Simulation summary

| formula | space group | functional | bulk modulus [GPa] |
|---|---|---|---|
| Sc$_{5}$TiC$_{4}$ | C2/m | r2SCAN | 117 |
| NaLiPo | P4/nmm | r2SCAN+rVV10 | 23 |
| Sc$_{2}$Hf | C2/m | r2SCAN | 71 |
| PdSnS4 | C2/m | r2SCAN+rVV10 | 45 |
| MgZrIr$_{2}$ | Fm$\bar{3}$m | r2SCAN | 194 |
| K4ZnAs2 | R-3m | r2SCAN+rVV10 | 18 |
| KSn2 | P63/mmc | r2SCAN | 30 |
| Sr2FeInO5 | Cmc21 | r2SCAN+U | 108 |
| CaNiPt2 | R-3m | r2SCAN | 149 |
| BaMgIn$_{3}$ | I$\bar{4}$m2 | r2SCAN | 40 |
| YZrPd$_{6}$ | P4/mmm | r2SCAN | 159 |
| CuPdAsO$_{6}$ | P$\bar{3}$1c | r2SCAN | 169 |
| Y$_{2}$AuIn | P4/mmm | r2SCAN | 74 |
| La$_{2}$PdPt | P2$_{1}$/m | r2SCAN | 79 |
| Sc4PtAgAu2 | R-3m | r2SCAN | 115 |
| LaFeGa$_{4}$ | Pmma | r2SCAN | 76 |
| MgAu2Zn | Fm-3m | r2SCAN | 112 |
| Y$_{9}$Mg$_{4}$Co | P6$_{3}$/mmc | r2SCAN | 45 |
| C$_{10}$H$_{6}$N$_{2}$O$_{4}$ | P$\bar{1}$ | r2SCAN+rVV10 | 13 |
| BaCrCoP$_{2}$ | I$\bar{4}$m2 | r2SCAN | 64 |
| MnN$_{2}$F$_{4}$ | C2/m | r2SCAN+U+rVV10 | 18 |
| KMo2SbO8 | P-1 | r2SCAN | 29 |
| YRh$_{5}$As$_{2}$ | Immm | r2SCAN | 186 |
| Nb$_{3}$AuC$_{2}$ | P6$_{3}$/mmc | r2SCAN | 226 |